Computed values

amorphous gallium zinc oxide with an atomic Ga:Zn ratio of 2:1, Zn atom (with a share of the trapped electrons; neighbours O at 1.90, 2.01 and 2.46 Å; nearest metal Ga at 2.36 Å; 2.55 Å from the defect) at interstitial H (charge -1; as a hydroxyl; nearest metals Ga at 2.4 Å, Zn at 2.5 Å, Zn at 2.6 Å, Zn at 2.6 Å and Ga at 2.7 Å) by r2SCAN ΔSCF (remark: not checked against measurements; a learned potential made the glass; metals trap two of the electrons; includes a lasting rearrangement of the glass; without the cell's charged background, about 0.2 eV higher per unit of positive charge) -> Zn 2p XPS binding energy shift vs. the mean over Zn atoms in the defect-free film -0.02 eV
amorphous gallium zinc oxide with an atomic Ga:Zn ratio of 1:5, Zn atom (neighbours O at 1.92, 2.00, 2.14 and 2.41 Å; H at 1.61 Å; nearest metal Zn at 2.92 Å; 1.61 Å from the defect) at interstitial H (charge -1; as H on metal; nearest metals Zn at 1.6 Å, Zn at 1.6 Å, Zn at 2.8 Å, Zn at 2.9 Å and Zn at 3.2 Å) by LAK ΔSCF on r2SCAN geometries (remark: not checked against measurements; a learned potential made the glass; usually not the lowest form at this charge; includes a lasting rearrangement of the glass; without the cell's charged background, about 0.2 eV higher per unit of positive charge) -> Zn 2p XPS binding energy shift vs. the mean over Zn atoms in the defect-free film -0.26 eV